{"compound": "monoclinic Cr2Rh3Pt4", "space_group": "No. 12", "method": "vdW-DF-cx", "remark": "not the ground state", "D(E) averaged from about 0.2 eV below to about 0.2 eV above E_F [states/eV per atom]": 1.235, "spin polarisation in the vicinity of the Fermi level [%]": 26.50, "highest spin magnetic moment among all atomic sites [Bohr magnetons]": 2.203}
{"compound": "tetragonal VPd2Zn", "space_group": "No. 123", "system": "(110) slab, 3.9 Å film", "method": "hybrid DFT (HSE06)", "D(E) averaged from about 0.2 eV below to about 0.2 eV above E_F [states/eV per atom]": 0.661}
{"compound": "tetragonal TiTaIr2", "space_group": "No. 123", "system": "(110) slab, 6.1 Å film", "method": "r2SCAN+SOC", "D(E) averaged from about 0.2 eV below to about 0.2 eV above E_F [states/eV per atom]": 0.814}
{"compound": "trigonal Sr2PtSn6", "space_group": "No. 164", "system": "(0001) slab, 18.0 Å film", "method": "r2SCAN+SOC", "remark": "doubtful: the cells may differ in a second way, such as a distortion that only some of them made, so their differences needn't come from the stated change", "D(E) averaged from about 0.2 eV below to about 0.2 eV above E_F [states/eV per atom]": 0.553}
{"compound": "WMo2Co2", "space_group": "I4mm", "method": "DFT-PBEsol", "D(E) averaged from about 0.2 eV below to about 0.2 eV above E_F [states/eV per atom]": 1.102, "spin polarisation in the vicinity of the Fermi level [%]": -39.69, "Voigt–Reuss–Hill shear modulus [GPa]": 105.3, "aggregate Young's modulus Y (VRH) [GPa]": 275.4, "elastic stiffness c11 [GPa]": 316.0, "elastic stiffness c12 [GPa]": 214.0}
{"compound": "hexagonal ScNb2B6", "space_group": "No. 191", "system": "(10-10) slab, 18.6 Å film", "method": "EV93", "D(E) averaged from about 0.2 eV below to about 0.2 eV above E_F [states/eV per atom]": 0.221}
{"compound": "YSc8", "space_group": "I4/mmm", "system": "(110) surface, 6.9 Å film", "method": "DFT (r2SCAN)", "D(E) averaged from about 0.2 eV below to about 0.2 eV above E_F [states/eV per atom]": 2.413}
{"compound": "rhombohedral AgCuZn2", "space_group": "No. 166", "system": "(11-20) slab, 4.1 Å film", "method": "SOGGA", "remark": "doubtful", "D(E) averaged from about 0.2 eV below to about 0.2 eV above E_F [states/eV per atom]": 0.393}
{"compound": "rhombohedral Sc4PdCu2Ga", "space_group": "No. 166", "system": "(10-10) slab, 6.6 Å film", "method": "GAM", "D(E) averaged from about 0.2 eV below to about 0.2 eV above E_F [states/eV per atom]": 0.932}
{"compound": "PtAgBi2", "space_group": "P-3m1", "system": "(10-10) surface, 3.8 Å film", "method": "hybrid DFT (HSE06)", "D(E) averaged from about 0.2 eV below to about 0.2 eV above E_F [states/eV per atom]": 0.201}
{"compound": "tetragonal V5Pt4Ni", "space_group": "No. 123", "system": "(101) slab, 10.5 Å film", "method": "DFT (r2SCAN)", "D(E) averaged from about 0.2 eV below to about 0.2 eV above E_F [states/eV per atom]": 1.108}
{"compound": "hexagonal CaPtP", "space_group": "No. 187", "system": "(11-20) slab, 10.0 Å film", "method": "vdW-DF", "remark": "doubtful", "D(E) averaged from about 0.2 eV below to about 0.2 eV above E_F [states/eV per atom]": 0.403}
{"compound": "hexagonal TiCu2Al", "space_group": "No. 194", "system": "(10-10) slab, 7.1 Å film", "method": "DFT (LDA)", "D(E) averaged from about 0.2 eV below to about 0.2 eV above E_F [states/eV per atom]": 0.831}
{"compound": "rhombohedral Nb4Rh", "space_group": "No. 166", "method": "DFT (r2SCAN)", "D(E) averaged from about 0.2 eV below to about 0.2 eV above E_F [states/eV per atom]": 0.785}
{"compound": "trigonal Mg7Pd2Ag", "space_group": "No. 156", "system": "(11-20) slab, 9.2 Å film", "method": "DFT (r2SCAN)", "remark": "doubtful", "D(E) averaged from about 0.2 eV below to about 0.2 eV above E_F [states/eV per atom]": 0.406}
{"compound": "tetragonal CaSc4Ga5", "space_group": "No. 123", "method": "v2-sregTM", "D(E) averaged from about 0.2 eV below to about 0.2 eV above E_F [states/eV per atom]": 0.497}
{"compound": "rhombohedral Fe4Ni", "space_group": "No. 166", "method": "DFT-PBEsol", "remark": "doubtful", "D(E) averaged from about 0.2 eV below to about 0.2 eV above E_F [states/eV per atom]": 1.380, "spin polarisation in the vicinity of the Fermi level [%]": -1.24, "highest spin magnetic moment among all atomic sites [Bohr magnetons]": 1.493}
{"compound": "Ge2Te3", "space_group": "P-31m", "system": "sheet, 2 layers", "method": "r2SCAN+SOC", "remark": "doubtful", "D(E) averaged from about 0.2 eV below to about 0.2 eV above E_F [states/eV per atom]": 0.353}
{"compound": "monoclinic MnFe4PtNi2", "space_group": "No. 8", "system": "(010) slab, 6.8 Å film", "method": "optPBE-vdW", "D(E) averaged from about 0.2 eV below to about 0.2 eV above E_F [states/eV per atom]": 0.991, "spin polarisation in the vicinity of the Fermi level [%]": -49.52, "highest spin magnetic moment among all atomic sites [Bohr magnetons]": 3.943}
{"compound": "cubic TaW2Mo", "space_group": "No. 216", "method": "DFT (r2SCAN)", "D(E) averaged from about 0.2 eV below to about 0.2 eV above E_F [states/eV per atom]": 0.395, "mean Fermi velocity ⟨v_F⟩ [10⁵ m/s]": 8.075}
{"compound": "trigonal CrCdO6I", "space_group": "No. 149", "method": "DFT-PBEsol", "remark": "not the ground state", "D(E) averaged from about 0.2 eV below to about 0.2 eV above E_F [states/eV per atom]": 0.334, "spin polarisation in the vicinity of the Fermi level [%]": 88.89, "Voigt–Reuss–Hill shear modulus [GPa]": 51.65, "aggregate Young's modulus Y (VRH) [GPa]": 136.0, "elastic stiffness c11 [GPa]": 264.6, "elastic stiffness c12 [GPa]": 126.3}
{"compound": "trigonal Co4PdNi", "space_group": "No. 156", "method": "hybrid DFT (HSE06)", "D(E) averaged from about 0.2 eV below to about 0.2 eV above E_F [states/eV per atom]": 0.289, "spin polarisation in the vicinity of the Fermi level [%]": -23.65, "highest spin magnetic moment among all atomic sites [Bohr magnetons]": 2.172}
{"compound": "tetragonal Fe4Rh5Zn", "space_group": "No. 123", "system": "(110) slab, 6.3 Å film", "method": "DFT (r2SCAN)", "D(E) averaged from about 0.2 eV below to about 0.2 eV above E_F [states/eV per atom]": 0.549, "spin polarisation in the vicinity of the Fermi level [%]": -52.67, "highest spin magnetic moment among all atomic sites [Bohr magnetons]": 3.493}
{"compound": "tetragonal Y2Zn2Al", "space_group": "No. 127", "method": "r2SCAN+rVV10", "D(E) averaged from about 0.2 eV below to about 0.2 eV above E_F [states/eV per atom]": 0.806}